Computed values

the manganese palladium fluoride MnPdF6 (P312, no. 149) was studied in r²SCAN+U (remark: the magnetic order is undecided), where its magnetic moment equals 0.6 μ_B/atom.
Within r²SCAN, the tungsten ruthenium boride W2RuB2 (Cmmm, no. 65) is found to have a magnetic moment of 0.0 μ_B/atom.
Pb2MnTeO6 (Fm-3m) was studied in r²SCAN, where its magnetic moment equals 0.0 μ_B/atom.
Within r²SCAN, the sodium lithium lead oxide Na2Li2PbO4 (C2/m, no. 12) is found to have a magnetic moment of 0.0 μ_B/atom.
Within r²SCAN+U, LiAg3Mn2O6 (C2/m) is found to have a magnetic moment of 0.0 μ_B/atom.
calcium carbide (Pnma, no. 62) was studied in r²SCAN, where its magnetic moment equals 0.0 μ_B/atom.
Eu2Sn intermetallic (P6_3/mmc, no. 194) was studied in r²SCAN+rVV10 (remark: the magnetic order is undecided), where its magnetic moment equals 4.7 μ_B/atom.
Within r²SCAN, KW2N3 (R3m) is found to have a magnetic moment of 0.0 μ_B/atom.
Cl3 H4 P1 V1 (P6_3mc, no. 186) was studied in r²SCAN, where its magnetic moment equals 0.0 μ_B/atom.
the iron chromium oxide FeCrO3 (R-3, no. 148) was studied in r²SCAN+U, where its magnetic moment equals 0.4 μ_B/atom.
Al1 N4 P1 Zn2 (I-42m, no. 121) was studied in r²SCANh, where its magnetic moment equals 0.0 μ_B/atom.
Within PBE0, B2 Lu4 O9 (Cm, no. 8) is found to have a magnetic moment of 0.0 μ_B/atom.
Within HSE06, the lithium vanadium oxide LiV3O4 (I4/mmm, no. 139) is found to have a magnetic moment of 0.0 μ_B/atom.
Within PBE, LaTi2Si2 (I4/mmm) is found to have a magnetic moment of 0.2 μ_B/atom.
MnNiBi (P4/nmm) was studied in r²SCAN, where its magnetic moment equals 1.5 μ_B/atom.
Within r²SCAN, the lithium silver fluoride Li2AgF6 (P4_2/mnm, no. 136) is found to have a magnetic moment of 0.0 μ_B/atom.
the sodium gold telluride NaAuTe (Cmcm, no. 63) was studied in rev-vdW-DF2, where its magnetic moment equals 0.0 μ_B/atom.
B3 N4 Si1 (P-3m1, no. 164) was studied in PBE, where its magnetic moment equals 0.0 μ_B/atom.
the cesium nickel fluoride Cs3Ni2F10 (Pmmm, no. 47) was studied in r²SCAN+U (remark: the magnetic order is undecided), where its magnetic moment equals 0.1 μ_B/atom.
the potassium niobium tungsten oxide KNbWO6 (Ima2, no. 46) was studied in r²SCAN+rVV10, where its magnetic moment equals 0.0 μ_B/atom.
aluminum metaborate (Imm2, no. 44) was studied in r²SCAN, where its magnetic moment equals 0.0 μ_B/atom.
Within r²SCAN, the lithium thorium silicide LiThSi (I4/mmm, no. 139) is found to have a magnetic moment of 0.1 μ_B/atom.
ordered BSe0.5S0.5 (P2/m, no. 10) was studied in r²SCAN+rVV10, where its magnetic moment equals 0.0 μ_B/atom.
the hafnium iridium boride Hf5Ir3B (P6_3/mcm, no. 193) was studied in r²SCAN+rVV10, where its magnetic moment equals 0.0 μ_B/atom.
Within r²SCAN, the potassium ruthenium sulfide K2RuS2 (Immm, no. 71) is found to have a magnetic moment of 0.0 μ_B/atom.
the actinium nickel iron oxide Ac2NiFeO6 (Fm-3m, no. 225) was studied in r²SCAN, where its magnetic moment equals 0.0 μ_B/atom.
Within r²SCAN, Mg5CdPb3 intermetallic (P3m1, no. 156) is found to have a magnetic moment of 0.0 μ_B/atom.
CsCl-type CsH (Pm-3m) was studied in HSE06, where its magnetic moment equals 0.0 μ_B/atom.
Within r²SCAN, YGa (Pnma) is found to have a magnetic moment of 0.1 μ_B/atom.
KNbTe2 (P63/mmc) was studied in r²SCAN, where its magnetic moment equals 0.0 μ_B/atom.
NaBr·H2O (Pmma, no. 51) was studied in r²SCAN+rVV10, where its magnetic moment equals 0.0 μ_B/atom.
Within r²SCAN+rVV10, Cs2NaPdCl6 (I4/mmm) is found to have a magnetic moment of 0.0 μ_B/atom.